Calculated properties

At the r²SCAN+rVV10 level, Ni2Cu2Zn3Ge (Pmmn, orthorhombic) shows a shear modulus of 55 GPa and a Young's modulus of 147 GPa.
According to r²SCAN, Sr6Zr3O10S2 (P2_1/c, monoclinic) has a shear modulus of 59 GPa and a Young's modulus of 148 GPa.
According to r²SCAN, TiV2Tc3 (P4/mmm) has a shear modulus of 111 GPa and a Young's modulus of 290 GPa.
At the r²SCAN level, ZrTiRh6 (P6_3/mmc, hexagonal) shows a shear modulus of 109 GPa and a Young's modulus of 283 GPa.
At the r²SCAN level, CsY2InSe4 (Pm, monoclinic) shows a shear modulus of 16 GPa and a Young's modulus of 40 GPa.
At the r²SCAN level, Hf4O7(CO3) (P2_1, monoclinic) shows a shear modulus of 73 GPa and a Young's modulus of 188 GPa.
According to r²SCAN+rVV10, LiAuSc6I12 (R-3, rhombohedral) has a shear modulus of 18 GPa and a Young's modulus of 44 GPa.
At the r²SCAN level, Sr2Ta2O7 (strontium pyrotantalate) (Fd-3m, cubic) shows a shear modulus of 105 GPa and a Young's modulus of 260 GPa.
According to DFT-LDA, ZrNi4Sb2 (P42/mnm) has a shear modulus of 50 GPa and a Young's modulus of 138 GPa.
At the r²SCAN level, Ta4Ir5Al (P2/m) shows a shear modulus of 108 GPa and a Young's modulus of 287 GPa.
At the r²SCAN+rVV10 level, Zr5ZnSb2 (Pnma, orthorhombic) shows a shear modulus of 61 GPa and a Young's modulus of 156 GPa.
At the r²SCAN level, Ca2HfZrO6 (P2_1/c, monoclinic) shows a shear modulus of 97 GPa and a Young's modulus of 244 GPa.
According to r²SCAN, TiInB (P-6m2, hexagonal) has a shear modulus of 71 GPa and a Young's modulus of 179 GPa.
At the r²SCAN level, Li25Zr12CN23 (P1, triclinic) shows a shear modulus of 121 GPa and a Young's modulus of 281 GPa.
According to r²SCAN+rVV10, LiGaSe2 (lithium gallium selenide) (Pmc2_1, orthorhombic) has a shear modulus of 18 GPa and a Young's modulus of 47 GPa.
According to r²SCAN, SrAcAlTiO6 (F-43m, cubic) has a shear modulus of 123 GPa and a Young's modulus of 305 GPa.
At the r²SCAN level, CuSb (P2_1/m, monoclinic) shows a shear modulus of 14 GPa and a Young's modulus of 37 GPa.
According to r²SCAN, Pd2Pt5Hg2Bi4Te2 (R-3m, rhombohedral) has a shear modulus of 20 GPa and a Young's modulus of 57 GPa.
According to r²SCAN, Fe3Co7 (P4/mmm, tetragonal) has a shear modulus of 113 GPa and a Young's modulus of 285 GPa.
At the r²SCAN level, Mn2TaN3 (Cmc2_1, orthorhombic) shows a shear modulus of 45 GPa and a Young's modulus of 122 GPa.
According to r²SCAN, Sc2SiTe (R-3m, rhombohedral) has a shear modulus of 44 GPa and a Young's modulus of 110 GPa.
At the r²SCAN+rVV10 level, anti-CdCl2-type cesium oxide shows a shear modulus of 6 GPa and a Young's modulus of 17 GPa.
According to r²SCAN, Be3Al2C3 (Cm, monoclinic) has a shear modulus of 145 GPa and a Young's modulus of 341 GPa.
At the GGA-PBEsol level, PaVO5 (Pbcm, orthorhombic) shows a shear modulus of 65 GPa and a Young's modulus of 172 GPa.